Simulation summary

Bi substituting for Zr (6-fold site) in Zr3AlC2 MAX phase (P63/mmc) (1 in 18) was studied in HSE06, where its near-Fermi-level density of states (DOS, window half-width ≈ 0.4 eV) equals 0.238 states/eV per atom.